[SCAN+rVV10] cubic H (Pa3̄, #205), external pressure of 2 GPa (remark: doubtful: the pseudopotential, basis or grid may have caused an error): volume = 7 Å3/atom
[r2SCAN] tetragonal Hf₃Nb₅Ru₄ (I4/mmm, #139), under uniaxial strain of +2% in the [001] direction: average DOS within approximately ±0.4 eV of the Fermi level = 0.692 states/eV per atom, axial stress under uniaxial loading (tensile positive) = 2.210 GPa
[r2SCAN] MgCu2SiTe3Se (Cm): min. optical phonon freq. at Γ (imag. as negative) = 52.82 cm^-1
[r2SCAN+D3(BJ)] MgNbVO2F8 (Cm), +3.6% uniaxial strain along [100], other dimensions held: ⟨d_NN⟩ = 1.817 angstrom, minimum first-shell coordination distance d_min of F = 1.827 angstrom, longest F bond length in the first coordination shell = 2.027 angstrom
[AK13] Zn2SSe (P63mc): computed smallest direct gap = 2.945 eV
[r2SCAN] triclinic CsGeTeS₂ (P1, #1): computed E_gap = 1.5 eV
[r2SCAN] rhombohedral ScLiS₂ (R3̄m, #166): D_calc = 2.122 g/cm³, ⟨d_NN⟩ = 2.334 angstrom, lattice constant a = 3.798 angstrom, c = 21.80 angstrom, ⟨d⟩ from the Li site to its 2 NNs = 2.247 angstrom
[LDA] tetragonal CaZnSn (P4/nmm, #129): average DOS within approximately ±0.2 eV of the Fermi level = 0.215 states/eV per atom